Calculated properties

| crystal | symmetry | theory | result |
|---|---|---|---|
| Y2Sc4Al3N3 | C2/c | r2SCAN | distance between the nearest scandium and nitrogen atoms 2.18 Å; distance between the nearest yttrium and nitrogen atoms 2.50 Å; closest Al–Al contact distance 2.84 Å |
| Al1 Cu1 Ru1 | Cmmm | r2SCAN | distance between the nearest ruthenium and copper atoms 2.52 Å; closest Cu–Cu contact distance 2.53 Å; distance between the nearest ruthenium and aluminum atoms 2.53 Å |
| Ge1 In3 Sr2 Zn4 | P-4m2 | r2SCAN | distance between the nearest zinc and indium atoms 2.65 Å; distance between the nearest zinc and germanium atoms 2.71 Å; distance between the nearest strontium and zinc atoms 3.45 Å |
| CsCoInF6 | Imma | r2SCAN+U | distance between the nearest cobalt and fluorine atoms 1.98 Å; distance between the nearest indium and fluorine atoms 2.06 Å; distance between the nearest cesium and fluorine atoms 3.07 Å |
| Cl7 Cr2 Rb3 | I4/mmm | r2SCAN+U+rVV10 | distance between the nearest chromium and chlorine atoms 2.47 Å; distance between the nearest rubidium and chlorine atoms 3.24 Å |
| I6 K1 Na5 | C2/m | r2SCAN+rVV10 | distance between the nearest sodium and iodine atoms 3.12 Å; distance between the nearest potassium and iodine atoms 3.38 Å |
| Mg3Si2 | P43212 | r2SCAN | closest Si–Si contact distance 2.41 Å; distance between the nearest magnesium and silicon atoms 2.73 Å |
| TaMnFeCo | F-43m | r2SCAN | distance between the nearest manganese and iron atoms 2.56 Å; distance between the nearest tantalum and cobalt atoms 2.56 Å; distance between the nearest tantalum and iron atoms 2.56 Å |
| manganese sulfate (MnSO$_{4}$) | Pnma | r2SCAN+U | distance between the nearest sulfur and oxygen atoms 1.47 Å; distance between the nearest manganese and oxygen atoms 2.09 Å |
| Be2 Cd1 F8 K1 | C2/m | r2SCAN | distance between the nearest beryllium and fluorine atoms 1.52 Å; distance between the nearest cadmium and fluorine atoms 2.24 Å; distance between the nearest potassium and fluorine atoms 2.85 Å |
| zirconium diarsenide (ZrAs$_{2}$) | P4/nmm | r2SCAN | closest As–As contact distance 2.66 Å; distance between the nearest zirconium and arsenic atoms 2.81 Å |
| C$_{5}$H$_{4}$NI | Fdd2 | r2SCAN+rVV10 | distance between the nearest carbon and hydrogen atoms 1.08 Å; distance between the nearest carbon and nitrogen atoms 1.34 Å; closest C–C contact distance 1.39 Å; distance between the nearest carbon and iodine atoms 2.11 Å |
| Au5 Mg1 Y4 | P4/mmm | r2SCAN | distance between the nearest magnesium and gold atoms 2.95 Å; distance between the nearest yttrium and gold atoms 3.06 Å |
| Ir3 Si7 Y1 | R-3c | r2SCAN | distance between the nearest iridium and silicon atoms 2.44 Å; distance between the nearest yttrium and iridium atoms 3.07 Å |
| Cr1 Na1 Se4 Sn1 | Pm | r2SCAN+rVV10 | distance between the nearest chromium and selenium atoms 2.56 Å; distance between the nearest tin and selenium atoms 2.68 Å; distance between the nearest sodium and selenium atoms 2.97 Å |
| Ba12 In1 Si5 | Immm | r2SCAN | closest Si–Si contact distance 2.46 Å; distance between the nearest barium and silicon atoms 3.26 Å; distance between the nearest barium and indium atoms 3.91 Å |
| Np1 O8 Po1 V2 | Cm | r2SCAN+U | distance between the nearest vanadium and oxygen atoms 1.70 Å; distance between the nearest polonium and oxygen atoms 2.11 Å; distance between the nearest neptunium and oxygen atoms 2.29 Å |
| Al1 Au6 Zr2 | C2/m | r2SCAN | distance between the nearest gold and aluminum atoms 2.84 Å; distance between the nearest zirconium and gold atoms 2.85 Å |
| Mn1 S8 Zr4 | R-3m | r2SCAN | distance between the nearest zirconium and sulfur atoms 2.56 Å; distance between the nearest manganese and sulfur atoms 2.59 Å |
| Pd1 S2 Sr1 | Cmcm | r2SCAN | distance between the nearest palladium and sulfur atoms 2.37 Å; distance between the nearest strontium and sulfur atoms 2.97 Å |
| Ag1 Cr1 S4 Ti1 | I2$_{1}$2$_{1}$2$_{1}$ | r2SCAN | distance between the nearest titanium and sulfur atoms 2.39 Å; distance between the nearest chromium and sulfur atoms 2.43 Å; distance between the nearest silver and sulfur atoms 2.45 Å |
| Sc1 Se3 Y2 | Immm | r2SCAN | distance between the nearest scandium and selenium atoms 2.76 Å; distance between the nearest yttrium and selenium atoms 2.84 Å |
| LaMnGa4 | Cmcm | r2SCAN | distance between the nearest manganese and gallium atoms 2.49 Å; closest Ga–Ga contact distance 2.56 Å; distance between the nearest lanthanum and gallium atoms 3.07 Å |
| Ir1 Li1 Pa1 | P4/nmm | r2SCAN | closest Li–Li contact distance 2.72 Å; distance between the nearest protactinium and iridium atoms 2.74 Å |
| Br8 Ca2 Mg1 Sr1 | P2/m | r2SCAN+rVV10 | distance between the nearest magnesium and bromine atoms 2.67 Å; distance between the nearest calcium and bromine atoms 2.89 Å; distance between the nearest strontium and bromine atoms 2.99 Å |
| Cr2RhPt | I-4m2 | r2SCAN | distance between the nearest chromium and platinum atoms 2.66 Å; distance between the nearest chromium and rhodium atoms 2.66 Å |
| Cl4 Cs2 Cu1 Li1 | Fddd | r2SCAN+rVV10 | distance between the nearest copper and chlorine atoms 2.32 Å; distance between the nearest lithium and chlorine atoms 2.34 Å; distance between the nearest cesium and chlorine atoms 3.49 Å |
| Cs1 Np1 Te5 Ti1 | Pmma | r2SCAN+rVV10 | distance between the nearest titanium and tellurium atoms 2.77 Å; closest Te–Te contact distance 3.07 Å; distance between the nearest neptunium and tellurium atoms 3.15 Å; distance between the nearest cesium and tellurium atoms 3.92 Å |
| n = 2 Ruddlesden–Popper phase SrPr$_{2}$Al$_{2}$O$_{7}$ | - | r2SCAN | distance between the nearest aluminum and oxygen atoms 1.85 Å; distance between the nearest praseodymium and oxygen atoms 2.42 Å; distance between the nearest strontium and oxygen atoms 2.64 Å |
| BaF | R-3m | r2SCAN | distance between the nearest barium and fluorine atoms 2.63 Å |
| Al1 Co4 Ti5 | P4/mmm | r2SCAN | distance between the nearest titanium and cobalt atoms 2.58 Å; distance between the nearest titanium and aluminum atoms 2.77 Å |
| Ga1 Hf1 N1 V1 | P-3m1 | r2SCAN | distance between the nearest vanadium and nitrogen atoms 2.04 Å; distance between the nearest hafnium and nitrogen atoms 2.22 Å; distance between the nearest vanadium and gallium atoms 2.72 Å |